When Ni₃Ge₄(001) surface [C2/m, monoclinic] (4.7-Å-thick slab) is calculated with r²SCAN, the nearest-neighbor distance averaged over all atoms is 2.359 Å, the slab thickness d between the centres of the outermost atoms is 2.679 Å and the min. internuclear distance is 2.354 Å.
We ran rVV10 on S incorporated on the Se sublattice (site 1 of 4) in Ti₂NbMoSe₈ [P1, triclinic] (1 of 32 replaced) and found that its N(E) within ~0.4 eV of EF is 0.574 states/eV per atom.
When a neutral Al antisite on the Rh site in RuRhCoAl [P3m1, trigonal] (supercell of 36 atoms) is calculated with GGA-PBEsol, the N(E) within ~0.4 eV of EF is 0.978 states/eV per atom, the spin polarization near the Fermi level is -12.28 % and the maximum spin magnetic moment on a single atom is 1.691 μB.
We ran r²SCAN on Ba₄Sr₃Ca₂(010) surface [C2/m, monoclinic] (6.7-Å-thick slab) and found that its surface energy per unit area is 0.4 J m⁻².
When Hf₂GaC [R3m, rhombohedral] is calculated with DFT-LDA, the N(E) within ~0.4 eV of EF is 0.345 states/eV per atom.
We ran r²SCAN on Ru₂Ni₂Cu(110) surface [I4/mmm, tetragonal] (5.5-Å-thick slab) and found that its surface energy per unit area is 2.7 J m⁻².
When MgNiIn [Pnma, orthorhombic] is calculated with SevenNet-l3i5 (machine-learned potential), the formation energy is -0.2 eV atom⁻¹.
We ran HSE on ordered Mg₀.₅Hg₀.₅S(010) surface [Cm, monoclinic] (6.2-Å-thick slab) and found that its nearest-neighbor distance averaged over all atoms is 2.421 Å, its slab thickness d between the centres of the outermost atoms is 4.446 Å and its min. internuclear distance is 2.366 Å.
When In incorporated on the Ga sublattice in GaSn₂Sb [I4̄2d, tetragonal] (1 of 8 replaced) is calculated with HSE (remark: doubtful: it includes the strain energy of another functional's geometry), the energy of substitution is 0.2 eV.
When the (100) surface of BaNbRhAs2 [I-4m2] (6.1 Å film) is calculated with HSE, the N(E) within ~0.2 eV of EF is 0.445 states/eV per atom.
We ran HSE on a sheet of As2O3 and found that its ionization potential (IP) is 6.8 eV.
When KTlO₂(112̄0) surface [R3̄m, rhombohedral] (8.6-Å-thick slab) is calculated with r²SCAN, the conduction band minimum below the vacuum level is 3.2 eV.
When a neutral vacant In site in Sc₂VInN [P4/mmm, tetragonal] (supercell of 30 atoms) is calculated with r²SCAN, the N(E) within ~0.4 eV of EF is 0.532 states/eV per atom, the spin polarization near the Fermi level is 4.69 %, the total magnetization of the cell is 13.73 μB and the maximum spin magnetic moment on a single atom is 1.879 μB.
We ran GGA-PBEsol on Sn incorporated on the Sb sublattice (4-fold site) in ordered SrPd₂P₀.₅Sb₁.₅ [P4̄m2, tetragonal] (1 of 12 replaced) and found that its energy of substitution is 0.2 eV.
When SiGeC3 [Cm] is calculated with MACE-MPA-0 (machine-learned potential), the average volume per atom is 10 Å³/atom.
When Hf₆MoAl(100) surface [I4/mmm, tetragonal] (9.0-Å-thick slab) is calculated with HSE, the N(E) within ~0.2 eV of EF is 0.722 states/eV per atom.